Simulation summary

Pd₁₂PtBi₃ in P4/mmm by r2SCAN meta-GGA -> mean atomic volume 16.7 Å3/atom
Tl₄Ce₃MnS₈ in R-3m by r2SCAN+rVV10 -> mean atomic volume 26.3 Å3/atom
Zr₅CoZn₄ in P4/mmm by r2SCAN meta-GGA -> mean atomic volume 18.0 Å3/atom
LaZn₂In₂ in I4/mmm by r2SCAN meta-GGA -> mean atomic volume 22.5 Å3/atom
V4Cr3Ga in P4/mmm by r2SCAN meta-GGA -> mean atomic volume 13.0 Å3/atom
TaWGe in P-62m by r2SCAN meta-GGA -> mean atomic volume 15.9 Å3/atom
MnAu₃Al in Cmcm by r2SCAN meta-GGA -> mean atomic volume 16.4 Å3/atom
Ca₂Pd₃Sn₅ in Cmc2₁ by r2SCAN meta-GGA -> mean atomic volume 22.2 Å3/atom
Hf₃Rh₂C₂ in I4/mmm by r2SCAN meta-GGA -> mean atomic volume 14.2 Å3/atom
V₅Fe₄Ru in P4/mmm by r2SCAN meta-GGA -> mean atomic volume 12.7 Å3/atom
LiCdIn₂Cl₅ in Cmc2₁ by r2SCAN+rVV10 -> mean atomic volume 25.6 Å3/atom
Rb₂NaPuOF₅ in I4mm by r2SCAN+U -> mean atomic volume 17.9 Å3/atom